crystal	system	method	remark	result
amorphous AlOF (a-AlOF)	ligand transfer F* + Ga(NMe2)3 → NMe2* + GaF(NMe2)2, which hands NMe2 to a top Al atom (originally bonded to 4 F and 2 O), 1.39 nm² surface cell	transition-state theory on RPBE//r2SCAN+rVV10	r2SCAN+rVV10 missed its lab check on barriers; a higher saddle may lie on the way; a lower path may exist; one site of one small amorphous model; the barrier may be largely the molecule's release from another site; the starting site has a lower form	log10 of the rate constant (s⁻¹) from the adsorbed state at 150 °C -25.3; log10 of the rate constant (s⁻¹) from the adsorbed state at 250 °C -18.3; log10 of the rate constant (s⁻¹) from the adsorbed state at 350 °C -13.5
hydrogen-passivated Ge(100)-2×1 surface with one hydrogen atom on each dimer atom	etch step (*Ge)2GeF2 + HF(g) + NH3(g) → (*Ge)GeF3 + *GeH + NH3(g) (HF breaking the Ge-Ge back bond, with NH3 as the proton's relay; once the site has reacted with 1 HF), 1.28 nm² surface cell	transition-state theory on rev-vdW-DF2//r2SCAN+rVV10	r2SCAN+rVV10 missed its lab check on barriers	log10 of the rate constant in s⁻¹ for reaction from the adsorbed state at 25 °C -10.9; log10 of the rate constant in s⁻¹ for reaction from the adsorbed state at 250 °C -1.0; log10 of the rate constant in s⁻¹ for reaction from the adsorbed state at 600 °C 4.3
α-cristobalite SiO2(101) at a hydroxyl coverage of 4.9 nm⁻² (one OH per silanol Si)	reaction Si-O-H* + SiCl4 → Si-O-SiCl3* + HCl (next cycle's ligand exchange; following O-H* + SiCl4 → O-SiCl3* + HCl and then O-SiCl3* + H2O → O-SiCl2(OH)* + HCl and then O-SiCl2(OH)* + H2O → O-SiCl(OH)2* + HCl and then O-SiCl(OH)2* + H2O → O-Si(OH)3* + HCl; the grafted Si is bonded to one O of the surface), 1.63 nm² supercell	transition-state theory on rev-vdW-DF2//r2SCAN+rVV10	r2SCAN+rVV10 missed its lab check on barriers; a higher saddle may lie on the way	log10 of the rate constant (s⁻¹) for reaction from the adsorbed state at 300 °C 5.6; log10 of the rate constant (s⁻¹) for reaction from the adsorbed state at 400 °C 6.5
β-Si3N4(0001) with 6.0 NH2 and 6.0 NH per nm²	reaction N-H* + Al(OMe)3 → N-Al(OMe)2* + MeOH (first ligand exchange), 1.50 nm² cell	transition-state theory on rev-vdW-DF2//r2SCAN+rVV10	r2SCAN+rVV10 missed its lab check on barriers; a higher saddle may lie on the way; a lower path may exist	log10 of the rate constant (s⁻¹) for reaction from the adsorbed state at 100 °C -7.3; log10 of the rate constant (s⁻¹) for reaction from the adsorbed state at 200 °C -3.4; log10 of the rate constant (s⁻¹) for reaction from the adsorbed state at 300 °C -0.9; log10 of the rate constant (s⁻¹) for reaction from the adsorbed state at 400 °C 0.9
otherwise clean Si(001)-2×1, with one P atom in the nearest like top site that isn't bonded to the site	reaction SiH2Cl* → SiHCl* + H* (decomposition of an adsorbed fragment; the group's H moves to a surface Si atom that is three or more bonds from its site, and its Si atom bonds to a surface Si atom that is two bonds from its site) at the two atoms of one dimer (Si-SiH2Cl and Si-Cl), 2.36 nm² cell	transition-state theory on rev-vdW-DF2//r2SCAN+rVV10	r2SCAN+rVV10 missed its lab check on barriers; a bare dimer is flat rather than buckled in some state; a lower path may exist; its electronic state is in doubt; the reference surface relaxed to a lower form	log10[k(400 °C)/s⁻¹] 3.8; log10[k(600 °C)/s⁻¹] 5.9; log10[k(800 °C)/s⁻¹] 7.2; log10[k(1000 °C)/s⁻¹] 8.1
bare bixbyite In2O3(111) surface	ligand transfer O* + MoF6 → O-MoF5* + F*, which hands F to a top In atom (originally bonded to 5 O), 1.78 nm² surface cell	transition-state theory on r2SCAN+rVV10	not checked against measurements; a higher saddle may lie on the way; the ligand ends on another atom	log10 of the rate constant (s⁻¹) from the adsorbed state at 150 °C 10.8; log10 of the rate constant (s⁻¹) from the adsorbed state at 250 °C 11.3; log10 of the rate constant (s⁻¹) from the adsorbed state at 350 °C 11.6
otherwise bare GaAs(110)	reaction H* + H* → H2(g) (recombinative desorption) at two bonded surface atoms (Ga-H and P-H), 1.35 nm² surface cell	transition-state theory on RPBE//r2SCAN+rVV10	r2SCAN+rVV10 missed its lab check on barriers; a higher saddle may lie on the way	log10[k(400 °C)/s⁻¹] 1.7; log10[k(550 °C)/s⁻¹] 3.8; log10[k(700 °C)/s⁻¹] 5.3
hydroxylated wurtzite ZnO(10-10), with 3.0 terminal OH, 3.0 bridging OH and 3.0 H2O per nm²	reaction O-H* + WF6 → O-WF5* + HF (first ligand exchange), 1.34 nm² cell	transition-state theory on HSE06-D3(BJ)//r2SCAN+rVV10	r2SCAN+rVV10 missed its lab check on barriers; other bonds change too	log10 of the rate constant in s⁻¹ from the adsorbed state at 100 °C -1.5; log10 of the rate constant in s⁻¹ from the adsorbed state at 200 °C 1.6; log10 of the rate constant in s⁻¹ from the adsorbed state at 300 °C 3.6; log10 of the rate constant in s⁻¹ from the adsorbed state at 400 °C 5.0